With rev-vdW-DF2, we obtain for the band of the O-H stretch of weakly hydrogen-bonded OH bonded to Si (the higher in wavenumber of 2 such; 2 modes per cell) at the reacting site before the step O-H* + SiH2I2 → O-SiH2I* + HI on low-cristobalite SiO2(101) (single-silanol coverage: 4.9 nm⁻²) (cell area 1.6 nm²) (remark: not checked against measurements) an infrared intensity (per cell, field normal to the surface) of 6.0 km/mol.